PBEsol+DMFT gives LaCoGe (I4$_{1}$md) a calculated E$_{gap}$ of 0.00 eV.